DFT results

the reaction H2O* → OH* + H* on Mo(110) precovered with 1.7 C6H6 per nm², 1.75 nm² cell by r2SCAN+rVV10//rev-vdW-DF2 (remark: the same calculation in rev-vdW-DF2 missed its lab check on clean surfaces' barriers; any barrier to entering the layer is left out) => transition-state energy relative to the gas-phase reactant -0.34 eV